Pt5InGe (P4/mmm), Ag atom occupying a Pt lattice site (Ag(Pt)) (12-fold site), substitution level 1/20 | DFT-r2SCAN | density of electronic states g(E) within roughly 0.4 eV on either side of the Fermi level 0.342 states/eV per atom
Co3RhPt2Al8 (Cm) | DFT (LDA) | density of electronic states g(E) within roughly 0.4 eV on either side of the Fermi level 0.384 states/eV per atom